DFT results

gaseous CoCp(C2Me2)(CO)⁻ (doublet, rearranged, anion of: (2-butyne)(carbonyl)(cyclopentadienyl)cobalt) was studied in ωB97X-D3(BJ), where its shortest Co–C distance equals 1.908 Å.